With ωB97X-D3(BJ), we obtain for gaseous HfF(NMe2)⁻ (doublet, anion of: (dimethylamido)fluorohafnium) a net Hirshfeld charge on the Hf atom of -0.21 e, a net Hirshfeld charge on the F atom of -0.36 e, a Hirshfeld (stockholder) charge on the dimethylamido moiety of -0.43 e, a Hirshfeld spin population ρ_spin(Hf) of 0.97, a Hirshfeld spin population ρ_spin(F) of 0.00 and a Hirshfeld spin density on the NMe2 ligand of 0.03.

Calculations on rhombohedral Rh₃Te₈ (No. 148) (r2SCAN structure) with PBEsol + Boltzmann transport with a constant mean free path (remark: not checked against measurements; without dispersion, so weakly bound layers or chains may lie too far apart) yield a transverse Lorentz-force magnetoresistance Δρ/ρ (mean over three axes, B × MFP = 100 T nm) of 0.65 %, a transverse Lorentz-force magnetoresistance Δρ/ρ (mean over three axes, B × MFP = 1000 T nm) of 25 %, a three-axis-averaged longitudinal orbital magnetoresistance at Bλ = 100 T·nm of 0.48 % and a three-axis-averaged longitudinal orbital magnetoresistance at Bλ = 1000 T·nm of 11 %.

With hybrid DFT (HSE06), we obtain for Cuᵢ in bixbyite scandium oxide (remark: a lower state may be missing; this method missed its lab check on levels) a ZPL of the conduction-band-to-defect transition (initial charge state +2) of 3.82 eV, a reorganisation energy λ for electron capture by a centre of charge +2 of 1.30 eV, a mean phonon energy ħω for electron capture at q = +2 of 67 meV, a lower bound on the HR factor for electron capture at charge +2 of 19.4, a classical electron capture barrier for charge state +2 of 1.22 eV and a peak photon energy emitted if electron capture by the +2 charge state is radiative of 2.52 eV.

Calculations on MgO (halite structure) ((111) film clamped to the lattice of NbN, space group R-3m, pseudocubic axes a ≤ b ≤ c) with PBEsol on r²SCAN+rVV10 geometries (remark: this method missed its lab check) yield an a-axis high-frequency permittivity ε∞ of 3.29, a bb component of the electronic dielectric tensor of 3.29 and an ε∞ along c of 3.29.

With transition-state theory on ωB97M-V//r²SCAN+rVV10, we obtain for the reaction O-H* + (O)2Hf(NEtMe)2* → (O)3Hf(NEtMe)* + HNEtMe (later ligand exchange; following O-H* + Hf(NEtMe)4 → O-Hf(NEtMe)3* + HNEtMe and then O-H* + O-Hf(NEtMe)3* → (O)2Hf(NEtMe)2* + HNEtMe; the grafted Hf is bonded to two O and one OH of the surface) on hydroxylated α-Al2O3(0001), with 15.3 bridging OH per nm² (1.37 nm² cell) (remark: r2SCAN+rVV10 missed its lab check on barriers) a log₁₀ of the first-order rate constant for barrier crossing at 100 °C, in s⁻¹ of 11.7, a log₁₀ of the first-order rate constant for barrier crossing at 200 °C, in s⁻¹ of 11.9, a log₁₀ of the first-order rate constant for barrier crossing at 300 °C, in s⁻¹ of 12.0 and a log₁₀ of the first-order rate constant for barrier crossing at 400 °C, in s⁻¹ of 12.1.

Calculations on an O atom (bonded to 2 In and 1 Zn; 2.01 Å from the defect) at an O vacancy holding one H (charge +1; as H on metal; the missing O was bonded to 2 In, 1 Ga and 1 Zn; nearest metals Ga at 1.8 Å, Zn at 2.0 Å, In at 2.5 Å, In at 3.1 Å and In at 3.7 Å) in low-density amorphous structure of InGaZnO₄ at 5.24 grams per cubic centimetre with DFT (r2SCAN) (remark: not checked against measurements; a learned potential made the glass; without the cell's charged background, about 0.2 eV higher per unit of positive charge; with the core hole its sign may differ) yield an initial-state chemical shift of the O 1s binding energy from its mean in the defect-free film of -0.54 eV and a defect-induced initial-state shift in the O 1s binding energy of the same atom of 0.10 eV.

With dielectric-dependent range-separated hybrid r²SCAN, we obtain for monolayer puckered GeSe (free-standing) containing C_Se (remark: such values missed their lab check) a transition level ε(0/−) measured from the VBM of 1.41 eV, a transition level ε(0/−) measured down from the CBM of 1.25 eV, a vacuum-referenced (0/-1) charge transition level of -4.11 eV, a transition level ε(−/2−) measured from the VBM of 2.22 eV, a transition level ε(−/2−) measured down from the CBM of 0.43 eV and a vacuum-referenced (-1/-2) charge transition level of -3.29 eV.

With DFT (r2SCAN), we obtain for an O atom (bonded to 1 Ga and 2 Zn; 1.90 Å from the defect) at interstitial H (charge +1; as a hydroxyl; nearest metals Zn at 2.5 Å, Zn at 2.5 Å, Zn at 2.6 Å, Zn at 2.7 Å and Ga at 3.2 Å) in amorphous In-Ga-Zn oxide (In:Ga:Zn = 1:1:4) (remark: such values missed their lab check; a learned potential made the glass) a ¹⁷O quadrupolar coupling constant C_Q of 2.85 MHz and a quadrupolar asymmetry parameter ηQ of 0.48.

Calculations on an O atom (neighbours Ga at 1.92 Å (which has 4 O), Zn at 1.99 Å (4 O), In at 2.15 Å (5 O), In at 2.48 Å (6 O); 2.55 Å from the defect) at an O vacancy (charge 0; the missing O was bonded to 2 In, 1 Ga and 1 Zn; nearest metals In at 1.4 Å, Ga at 1.7 Å, Zn at 2.5 Å, In at 2.5 Å and In at 3.7 Å) in amorphous multicomponent oxide with In, Ga and Zn cations in a mole ratio of 3:1:1 (1 eV broadening, energy scale calibrated to ZnO's measured peak) with r²SCAN with a full core hole (remark: such values missed their lab check; a learned potential made the glass) yield an O K-edge absorption threshold (taken at a cross-section of 0.25 Mb) of 532.07 eV, an O K-edge XAS intensity-weighted average energy (IWAE, 528–548 eV) of 538.38 eV, an O K-edge XAS peak position (1st of 3 peaks) of 533.9 eV, a position of the 2nd of 3 oxygen K-edge absorption peaks of 537.7 eV and an O K-edge photoabsorption peak location (no. 3 of 3) of 542.8 eV.

Calculations on the etch step (*O)2SnF2 + H2O(g) → (*O)SnF2(OH) + *OH (H2O breaking the Sn-O back bond; once the site has reacted with 1 HF; Sn in place of the reacting Si atom; the site also has a dative bond to *OH) on α-cristobalite SiO₂(101) slab terminated by 4.9 single Si–OH groups per nm² of surface (1.63 nm² cell) with r²SCAN+rVV10 yield a HOMO level of the slab before the etch step (E_vac = 0) of -8.36 eV, a pre-reaction lowest unoccupied energy level of the slab with respect to vacuum of -3.53 eV and a change in surface-normal dipole per cell with products adsorbed vs. the pre-reaction surface (outward positive) of 0.26 e Å.

With hybrid DFT (HSE06), we obtain for an O vacancy in a stack of amorphous Ta2O5 between TiN(001) electrodes (2.1 Å from the electrode's outer plane at interface 1, at a site bonded to 2 Ta + 1 Ti, 8.6×10¹³ per cm²) (remark: one site in one model; not checked against measurements) a ΔEf at the gate-electrode Fermi level, O₂ molecules as reference of 5.71 eV, a ΔE_scav for this O taking an inner N site of the electrode, with the N displaced towards or into the interface, negative if favorable of 6.59 eV, a scavenging energy for moving this site's O into an existing N vacancy in the electrode (negative = favourable) of 1.54 eV and an energy to move O from this site to the nearer interface (negative if favorable) of 2.42 eV.

Calculations on N vacancy close to the Si(111)/Si₃N₄ interface (1.2 Å into the amorphous Si3N4 from interface 2, at a site bonded to 3 Si) with TASK (remark: one site in one model; shallow levels aren't counted) yield a ground-state charge state in the p-type limit (EF at the Si VBM) of 1 e and an equilibrium defect charge for the Fermi level at EC of Si of -1 e.

With binary-encounter-Bethe (BEB) theory on Hartree-Fock orbitals with an ωB97M-V threshold, we obtain for gaseous Zn(allyl)2 (name: bis(allyl)zinc) (remark: not checked against measurements) a maximum total EI cross section of 17.8 Å² and an electron energy at the ionization cross section maximum of 74 eV.

Calculations on the gas-phase EI fragmentation of GeH₂(CO) giving [GeH₂]⁺ (a loose complex of fragments) + CO + 2e⁻ with PBE0-D3(BJ)//ωB97X-D3(BJ) (remark: not checked against measurements) yield a 0 K thermochemical threshold energy of 9.72 eV.

With HSE06 (partly with r²SCAN force constants) + T-matrix and Boltzmann transport, we obtain for Se_C in cubic carbon (No. 227) (charge +2, no free-carrier scattering, 1e20 defects/cm³) (remark: the same calculation in r2SCAN missed its lab check on dopants that give free carriers; from a small supercell, whose images affect the defect strongly) a phononic thermal conductivity kph at 200 K of 990 W/m·K, a phononic thermal conductivity kph at 400 K of 561 W/m·K and a phononic thermal conductivity kph at 600 K of 489 W/m·K.

With RPBE//rev-vdW-DF2, we obtain for an adlayer of IrCp on Ir(111) (1.03 nm² cell) (remark: not checked against measurements; a forced packing, past saturation) an average formation energy per adsorbate at a coverage of 4.8 nm⁻², relative to bulk Ir and gas-phase CH₄ and H₂ of 7.59 eV.

With r²SCAN+rVV10, we obtain for a 4-atom Ag cluster on Ru(0001), with a quarter layer of O in hcp hollows (2×2) (lowest heaped or upright form) (remark: the slab's magnetism may be an artefact) a shortest Ag-Ag internuclear distance in the cluster of 2.72 Å, a nearest-neighbour distance to surface Ru of 2.76 Å, a Σq_Bader over the cluster atoms of 0.38 e, a net spin magnetization of the cluster by Hirshfeld partitioning of 0.0 μ_B and an adhesion energy from a single-point free-cluster reference at the supported geometry (positive if bound) of 6.57 eV.

With harmonic transition-state theory on rev-vdW-DF2, we obtain for the reaction SiN* → N* + Si* on Si-terminated PtSi(011) (axes b < a < c) (remark: this method missed its lab check on barriers; the surface itself rearranges) a log10(k1/s⁻¹), forward step, T = 200 °C of -1.6, a log10(k1/s⁻¹), forward step, T = 300 °C of 0.9, a log10(k1/s⁻¹), forward step, T = 400 °C of 2.6 and a log10 of the backward rate constant in site⁻¹ s⁻¹ at 300 °C and unit coverages of 10.3.

Calculations on wurtzite GaN with Sc on 50% of the cation sites ((0001) film at -1% biaxial strain, one quasi-random Ga24Sc24N48 cell, single domain) with DFT (LDA) (remark: not checked against measurements) yield a piezoelectric coefficient e33 of 2.52 C m⁻², a piezoelectric coefficient e31 of -0.66 C m⁻², a piezoelectric coefficient e15 of -0.25 C m⁻² and an effective piezoelectric stress coefficient e31,f of a clamped film of -2.82 C m⁻².

Calculations on N_O in zircon (ZrSiO₄) (in its lowest form at each charge) with DD-r²SCAN (remark: the supercell may bias an open shell's anisotropy; not checked against measurements) yield a slope of the defect formation energy versus biaxial strain in the (001) plane (tensile positive) for charge state 0 of -47 meV/%, a strain sensitivity of the defect formation energy under [100] uniaxial tensile stress, signed minimum over orientations (q = 0) of -48 meV/% and a strain sensitivity of the defect formation energy under [100] uniaxial tensile stress, signed maximum over orientations (q = 0) of 4 meV/%.

Calculations on gaseous InF2(CH3) with rev-vdW-DF2//r²SCAN+rVV10 (remark: only r2SCAN+rVV10 has a lab check's verdict) yield an energy of dimerization per dimer, negative for a bound dimer of -1.85 eV.

Calculations on interstitial H in non-crystalline Ga-Zn oxide of metal ratio Ga:Zn = 1:2 (mean over 4 sites with 1 Ga + 1 Zn around the site) with hybrid DFT (HSE06) (remark: a learned potential made the glass; not checked against measurements; in r2SCAN it would probably ionise first at some sites) yield an easiest single-hop barrier for hydrogen migration among the metal cations, charge state -1 of 0.95 eV.

With r²SCAN+rVV10 with HSE06 band edges, we obtain for Ir on W's site in 2H-WS2 (P63/mmc) a ZPL energy for hole capture by the -1 charge state of 0.81 eV, a relaxation energy E_rel (hole capture, initial charge -1) of 0.14 eV, a mean phonon energy Eph for capture of a hole by the -1 charge state of 21 meV, a Huang–Rhys factor (lower bound) for hole capture in the -1 charge state of 6.8, a classical nonradiative hole-trapping barrier (defect charge -1 before capture) of 0.77 eV and a spectral width of the emission at T = 300 K (h⁺ capture, initial q = -1) of 0.21 eV.

With scalar-relativistic ωB97M-V, we obtain for an isolated pair of neutral Ga and Tl atoms (lowest electronic state found, head-on collision, by centre-of-mass energy) (remark: not checked against measurements; lacks spin-orbit coupling, which matters here) a r_min at 1 eV of 2.059 Å, a r_min at 3 eV of 1.910 Å, a r_min at 10 eV of 1.678 Å, a r_min at 30 eV of 1.433 Å and a r_min at 100 eV of 1.163 Å.

With r²SCAN + dilute-defect thermodynamics, we obtain for orthorhombic Rh₂Si (No. 62) (0.2 at.% excess Si) (remark: this method missed its lab check on diffusion in compounds) an effective Arrhenius activation energy at 300 °C for vacancy-mechanism diffusion along [010] via V_Rh, vacancy formation included of 1.43 eV, an apparent b-axis diffusion activation energy at 300 °C, Si antisite–vacancy complex mechanism, formation plus migration of 1.26 eV, a Q_eff for Rh interstitial-mediated diffusion, ∥ b, 300 °C (E_f + Em) of 5.37 eV and a Q_eff for Si interstitial-mediated diffusion, ∥ b, 300 °C (E_f + Em) of 2.54 eV.

With r²SCAN+rVV10, we obtain for a dangling bond on a Si atom back-bonded to three Si, near the interface between SiO₂ and Si-strained Si₀.₇₅Ge₀.₂₅(001) (0.8 Å into the Si0.75Ge0.25 from interface 2, total charge 0, reaction: Si-H + HF → Si-F + H2) (remark: one path at one site in one model; not checked against measurements) an initial-state energy EIS referenced to the isolated neutral passivated dangling bond and HF(g) of -0.19 eV, a saddle-point energy measured from the neutral passivated site and a gas-phase HF molecule at infinite separation of 1.23 eV, an E_final − [E(isolated neutral passivated site) + E(HF, gas)] of -0.54 eV and a total-energy change from separated reactants to separated products of -0.99 eV.

Calculations on the triply charged cation [Y(NH₃)(H₂O)₇]³⁺ in water (square antiprismatic, singlet) with B3LYP-D4/C-PCM with no outer waters yield an yttrium–ammonia bond length of 2.473 Å, a shortest Y–Ow bond distance of 2.394 Å and a longest Y–O(aqua) distance of 2.420 Å.

With r²SCAN-D4/SMD//B3LYP-D4, we obtain for H₃O⁺-assisted Si–O scission of Si(NH₂)₂(OH)-OSiH₃ (SiON cluster model) by HF in water (3 further explicit waters, etchant at 1 mol/L, its parts already together, an alternative to the lowest path found, associative path) (remark: this method missed its lab check; rough, as a constrained structure stands in for a saddle) a largest free energy barrier at 25 °C measured from the reactants or any preceding minimum of 39.9 kJ/mol.

Calculations on the Al(CH3CH(CH2)CH3)3Cl surface species on the Al-terminated (110) facet of Al3Ti with r²SCAN+rVV10//rev-vdW-DF2 (remark: the same calculation in rev-vdW-DF2 missed its lab check) yield a ΔE_form (ref. Al(s), CH₄(g), HCl(g), H₂(g)) of 6.11 eV.

Calculations on the reaction OH* + PhPO3H2 → C6H6O3P* + H2O (with further changes of bonds; PhPO3H2 = phenylphosphonic acid) on amorphous HfO2 with 6.7 OH per nm² (1.19 nm² cell) with optB88-vdW//r²SCAN+rVV10 (remark: not checked against measurements; one patch of a glass that a learned potential made; the gaseous product is hardly bound there) yield a reaction energy with the products still adsorbed, referenced to the separated reactants of -1.96 eV.

Calculations on the reaction Cu(acac)2* → Cu(acac)* + acac* on Al-terminated θ-CuAl2(001) precovered with 5.5 CH3 per nm² (1.83 nm² cell, acac: acetylacetonate) with RPBE//rev-vdW-DF2 (remark: the saddle has no imaginary mode on a rigid slab; the surface itself rearranges; the layer rearranges into a higher form than its reference, and a lower one may exist; the clean surface's value is doubtful; it binds differently on the clean surface) yield a change in transition-state energy from the clean surface, with both energies relative to the gas of 2.65 eV.

With rev-vdW-DF2, we obtain for the band of the antisymmetric C-H stretch of CH3 bonded to N (the lower in wavenumber of 2 such; 2 modes per cell) at the reacting site after the step SiMe3(NMe2) → SiMe3* + NMe2* on bare Si(100), with buckled dimers (p(2×2)) (1.2 nm² cell) (remark: not checked against measurements; the product may have lower forms) an IR intensity per cell from the dynamic dipole normal to the surface of 27 km/mol.